DFT results

Ag₂HgSiSeTe₃ [#1] by DFT-r2SCAN => volume 30.6 Å³/atom